Simulation summary

r²SCAN gives Mn2 Si1 Ta1 Ti4 (I4/mcm) a largest atomic moment of 3.03 μB, a magnetisation of 0.19 T, a size of the spin polarisation at Fermi level of 15 % and a lead of parallel spins over the best other order of 17 meV per magnetic atom.
r²SCAN predicts that alpha-Fe2O3 (R-3c) has a largest atomic moment of 3.70 μB, a magnetisation of 0.00 T and a lead of parallel spins over the best other order of -398 meV per magnetic atom. Measurements on it find an ordered moment of 4.9 μB (α, for Fe, 4.2 K) and a saturation magnetisation of 0.00327 T (hematite (α), 297 K, weak moment from spin canting).
r²SCAN gives C1 Nb3 Rh3 Ti2 (P6_3/mcm) a largest atomic moment of 0.05 μB, a magnetisation of 0.03 T, a size of the spin polarisation at Fermi level of 13 % and a lead of parallel spins over the best other order of 1 meV per magnetic atom.
r²SCAN predicts that Mn1 Se2 Tl1 (C2/m) has a largest atomic moment of 3.54 μB, a magnetisation of 0.00 T and a lead of parallel spins over the best other order of -96 meV per magnetic atom.
r2SCAN+U predicts that AgWF8 (P4/nmm) has a largest atomic moment of 0.35 μB, a magnetisation of 0.00 T and a lead of parallel spins over the best other order of -26 meV per magnetic atom.
r2SCAN+U+rVV10 gives Br3 H1 I2 W2 (Ama2) a largest atomic moment of 1.05 μB, a magnetisation of 0.00 T and a lead of parallel spins over the best other order of -465 meV per magnetic atom.
r²SCAN predicts that Cr1 H1 O2 (R3m) has a largest atomic moment of 2.39 μB, a magnetisation of 0.00 T and a lead of parallel spins over the best other order of -11 meV per magnetic atom.
r²SCAN gives UFeSi (Pnma) (remark: the magnetic order is undecided) a largest atomic moment of 2.06 μB, a magnetisation of 0.12 T and a size of the spin polarisation at Fermi level of 12 %.
r²SCAN gives Li3 N3 Os1 Sr1 (R-3) a largest atomic moment of 0.37 μB, a magnetisation of 0.00 T and a lead of parallel spins over the best other order of -18 meV per magnetic atom.
r²SCAN predicts that IrCu (P-6m2) has a largest atomic moment of 0.44 μB, a magnetisation of 0.23 T, a size of the spin polarisation at Fermi level of 17 % and a lead of parallel spins over the best other order of 4 meV per magnetic atom.
r²SCAN predicts that Fe2RhSi (P4/nmm) has a largest atomic moment of 2.95 μB, a magnetisation of 1.25 T, a size of the spin polarisation at Fermi level of 43 % and a lead of parallel spins over the best other order of 55 meV per magnetic atom.
r²SCAN predicts that Be1 Fe4 P1 (P-3m1) has a largest atomic moment of 2.74 μB, a magnetisation of 1.77 T, a size of the spin polarisation at Fermi level of 25 % and a lead of parallel spins over the best other order of 54 meV per magnetic atom.